DFT results

Within RPBE, Cu at the (10-12)[1-210] symmetric tilt grain boundary in hcp Ru (one solute atom per 0.69 nm²) (remark: the same calculation in r2SCAN missed its lab check) is found to have a segregation energy from a substitutional site in bulk Ru (negative if bound) (most stable site) of -0.49 eV.
CaRhIn4 (space group Pmma) (structure optimized with r2SCAN, axes chosen so that a > c > b) was studied in r2SCAN with spin–orbit coupling, where its ballistic conductance per area (across the (111) plane) equals 0.289 ×10¹⁵ S/m².